Calculated properties

SnGeSi₄N₈ in Pm
functional: PBE
lattice constant a: 7.889 Å
lattice constant b: 3.035 Å
lattice constant c: 8.012 Å
density: 4.130 g/cm³
mean distance to the nearest neighbour: 1.769 Å
β of the conventional cell: 119.4 °